DFT results

With r2SCAN+rVV10, we obtain for the reaction BH3(g) + H* → BH2* + H2(g) (exchange with a surface group; the two bonds swap partners) at a surface Si atom on Si(110)-H surface (1.25 nm² cell) (remark: not checked against measurements; a higher saddle may lie on the way; no saddle was found) an energy barrier measured from the adsorbed state of 0.87 eV.